First-principles data

Ru [Fm-3m] / GGA-PBEsol / average DOS within approximately ±0.2 eV of the Fermi level: 1.050 states/eV per atom / Fermi velocity averaged over the Fermi surface: 6.944 10⁵ m/s / G_H: 204.4 GPa / Young's modulus (Voigt–Reuss–Hill average): 511.3 GPa / stiffness matrix element C11: 521.0 GPa / stiffness matrix element C12: 252.8 GPa [measured: Ru (cph, P63/mmc): Young's modulus 417 GPa; Ru (hcp, P63/mmc): shear modulus 173 GPa (298 K, annealed)]
Co2C [Pnnm], +4.5% shear strain between [001] and [010] / WC / average DOS within approximately ±0.2 eV of the Fermi level: 0.940 states/eV per atom